Simulation summary

At the rev-vdW-DF2 level, an interstitial B atom beneath the Ru(10-10) surface (1.4 B atoms/nm², most stable site 2.15 to 4.3 Å deep) shows a vibrational frequency of B in the fixed host (lowest of three modes) of 648 cm⁻¹, a vibrational frequency of B in the fixed host (middle of three modes) of 693 cm⁻¹ and a vibrational frequency of B in the fixed host (highest of three modes) of 705 cm⁻¹.

According to rev-vdW-DF2, the saddle-point configuration for an inward B hop at the Cu(100) surface (1.7 B atoms/nm², between its most stable site on the surface and that up to 2.15 Å deep) has a vibrational frequency of B in the fixed host (lower of two modes across the path) of 491 cm⁻¹ and a vibrational frequency of B in the fixed host (higher of two modes across the path) of 602 cm⁻¹.